Q: What does DFT (r2SCAN) give for Nd4Ni4In in Immm?
A: The cell volume per atom is 22.0 Å³/atom.

Q: What does TASK give for Zn₂AlO₂(BO₃) in Pbam, #55?
A: The calculated direct–fundamental bandgap difference (TASK) is 0.00 eV.